Calculated properties

ZnTaNbO$_6$ (space group #18) by DFT (r2SCAN) => RMS atomic displacement (Zn, a axis, 298 K) 0.074 Å, root mean square displacement (RMSD) of Zn along the crystallographic b axis at 298 K 0.080 Å, Zn c-axis RMS displacement at 298 K 0.084 Å, RMS atomic displacement (Ta, a axis, 298 K) 0.056 Å, root mean square displacement (RMSD) of Ta along the crystallographic b axis at 298 K 0.059 Å, Ta c-axis RMS displacement at 298 K 0.059 Å
SrBi$_2$O$_3$(TeO$_3$) (space group #146) by DFT (r2SCAN) => O c-axis RMS displacement at 298 K 0.158 Å, √⟨u_⊥c²⟩ of O at 298 K 0.141 Å
BiBr$_3$ (space group #12) by r2SCAN+rVV10 => RMS atomic displacement (Bi, a axis, 298 K) 0.145 Å, root mean square displacement (RMSD) of Bi along the crystallographic b axis at 298 K 0.144 Å, Bi c-axis RMS displacement at 298 K 0.158 Å, RMS atomic displacement (Br, a axis, 298 K) 0.186 Å, root mean square displacement (RMSD) of Br along the crystallographic b axis at 298 K 0.186 Å, Br c-axis RMS displacement at 298 K 0.171 Å
Bi$_3$(TeO$_6$)(BO$_3$) (space group #173) by DFT (r2SCAN) => O c-axis RMS displacement at 298 K 0.106 Å, √⟨u_⊥c²⟩ of O at 298 K 0.096 Å
BaSnTeO$_6$ (space group #149) by DFT (r2SCAN) => Ba c-axis RMS displacement at 298 K 0.079 Å, √⟨u_⊥c²⟩ of Ba at 298 K 0.101 Å, Sn c-axis RMS displacement at 298 K 0.087 Å, √⟨u_⊥c²⟩ of Sn at 298 K 0.065 Å, Te c-axis RMS displacement at 298 K 0.080 Å, √⟨u_⊥c²⟩ of Te at 298 K 0.062 Å
YAuTe$_2$ (space group #160) by r2SCAN+rVV10 => Y c-axis RMS displacement at 298 K 0.135 Å, √⟨u_⊥c²⟩ of Y at 298 K 0.105 Å, Au c-axis RMS displacement at 298 K 0.179 Å, √⟨u_⊥c²⟩ of Au at 298 K 0.120 Å, Te c-axis RMS displacement at 298 K 0.122 Å, √⟨u_⊥c²⟩ of Te at 298 K 0.110 Å
BaAgAuSnSe4 (space group C2) by r2SCAN+rVV10 => RMS atomic displacement (Au, a axis, 298 K) 0.153 Å, root mean square displacement (RMSD) of Au along the crystallographic b axis at 298 K 0.144 Å, Au c-axis RMS displacement at 298 K 0.128 Å, RMS atomic displacement (Sn, a axis, 298 K) 0.113 Å, root mean square displacement (RMSD) of Sn along the crystallographic b axis at 298 K 0.124 Å, Sn c-axis RMS displacement at 298 K 0.107 Å
NH4NaPO3F·H2O (space group Pc) by r2SCAN+rVV10 => RMS atomic displacement (H, a axis, 298 K) 0.189 Å, root mean square displacement (RMSD) of H along the crystallographic b axis at 298 K 0.194 Å, H c-axis RMS displacement at 298 K 0.186 Å, RMS atomic displacement (F, a axis, 298 K) 0.110 Å, root mean square displacement (RMSD) of F along the crystallographic b axis at 298 K 0.172 Å, F c-axis RMS displacement at 298 K 0.151 Å
H$_2$SeO$_4$ (space group #19) by r2SCAN+rVV10 => RMS atomic displacement (H, a axis, 298 K) 0.164 Å, root mean square displacement (RMSD) of H along the crystallographic b axis at 298 K 0.168 Å, H c-axis RMS displacement at 298 K 0.201 Å, RMS atomic displacement (Se, a axis, 298 K) 0.097 Å, root mean square displacement (RMSD) of Se along the crystallographic b axis at 298 K 0.107 Å, Se c-axis RMS displacement at 298 K 0.126 Å
Ga$_5$As$_3$Se$_3$ (space group #25) by r2SCAN+rVV10 => RMS atomic displacement (Ga, a axis, 298 K) 0.100 Å, root mean square displacement (RMSD) of Ga along the crystallographic b axis at 298 K 0.096 Å, Ga c-axis RMS displacement at 298 K 0.102 Å, RMS atomic displacement (As, a axis, 298 K) 0.090 Å, root mean square displacement (RMSD) of As along the crystallographic b axis at 298 K 0.090 Å, As c-axis RMS displacement at 298 K 0.092 Å
Cu2CdGeTeS3 (space group Cm) by DFT (r2SCAN) => RMS atomic displacement (Ge, a axis, 298 K) 0.091 Å, root mean square displacement (RMSD) of Ge along the crystallographic b axis at 298 K 0.095 Å, Ge c-axis RMS displacement at 298 K 0.090 Å, RMS atomic displacement (Te, a axis, 298 K) 0.099 Å, root mean square displacement (RMSD) of Te along the crystallographic b axis at 298 K 0.106 Å, Te c-axis RMS displacement at 298 K 0.108 Å
CuGe$_2$P$_3$ (space group #44) by DFT (r2SCAN) => RMS atomic displacement (Cu, a axis, 298 K) 0.092 Å, root mean square displacement (RMSD) of Cu along the crystallographic b axis at 298 K 0.088 Å, Cu c-axis RMS displacement at 298 K 0.092 Å, RMS atomic displacement (Ge, a axis, 298 K) 0.081 Å, root mean square displacement (RMSD) of Ge along the crystallographic b axis at 298 K 0.076 Å, Ge c-axis RMS displacement at 298 K 0.080 Å
NaPr2IrO6 (space group P21/c) by DFT (r2SCAN) => RMS atomic displacement (Ir, a axis, 298 K) 0.060 Å, root mean square displacement (RMSD) of Ir along the crystallographic b axis at 298 K 0.058 Å, Ir c-axis RMS displacement at 298 K 0.060 Å, RMS atomic displacement (O, a axis, 298 K) 0.089 Å, root mean square displacement (RMSD) of O along the crystallographic b axis at 298 K 0.083 Å, O c-axis RMS displacement at 298 K 0.090 Å
MgCdTe2 (space group P3m1) by r2SCAN+rVV10 => Mg c-axis RMS displacement at 298 K 0.151 Å, √⟨u_⊥c²⟩ of Mg at 298 K 0.147 Å, Cd c-axis RMS displacement at 298 K 0.160 Å, √⟨u_⊥c²⟩ of Cd at 298 K 0.157 Å, Te c-axis RMS displacement at 298 K 0.137 Å, √⟨u_⊥c²⟩ of Te at 298 K 0.138 Å
MnV(PO$_4$)$_2$F$_2$ (space group #2) by r2SCAN+U => RMS atomic displacement (Mn, a axis, 298 K) 0.087 Å, root mean square displacement (RMSD) of Mn along the crystallographic b axis at 298 K 0.064 Å, Mn c-axis RMS displacement at 298 K 0.072 Å, RMS atomic displacement (V, a axis, 298 K) 0.065 Å, root mean square displacement (RMSD) of V along the crystallographic b axis at 298 K 0.086 Å, V c-axis RMS displacement at 298 K 0.072 Å
LaBiV$_2$O$_8$ (space group #119) by DFT (r2SCAN) => La c-axis RMS displacement at 298 K 0.068 Å, √⟨u_⊥c²⟩ of La at 298 K 0.082 Å, Bi c-axis RMS displacement at 298 K 0.088 Å, √⟨u_⊥c²⟩ of Bi at 298 K 0.116 Å, V c-axis RMS displacement at 298 K 0.062 Å, √⟨u_⊥c²⟩ of V at 298 K 0.086 Å